{"formula": "Sr2TiNbO6", "sg": "I4/m", "case": "(100) surface, 8.5 Å film", "xc": "DFT (PBE)", "density of states within about 0.2 eV of the Fermi level [states/eV per atom]": 0.335}
{"formula": "rhodium silicide Rh3Si2", "sg": "P-3m1, trigonal", "case": "(0001) slab, t_film = 15.1 Å", "xc": "MACE-MPA-0 (machine-learned potential)", "surface energy [J/m2]": 1.85}
{"formula": "CdHgSSe", "sg": "P3m1, trigonal", "case": "Sb substituting for Se, substitution level 1/9", "xc": "PBE+D3(BJ)", "remark": "doubtful: the moment doesn't fit the electron count, so bands are partly filled on this k-mesh", "net spin moment of the cell [μB]": 0.671, "largest spin moment on one atom [μB]": 0.131}
{"formula": "intermetallic TiIn", "sg": "P4/mmm, tetragonal", "case": "(110) slab, t_film = 6.3 Å", "xc": "DFT (PBE)", "work function [eV]": 4.08}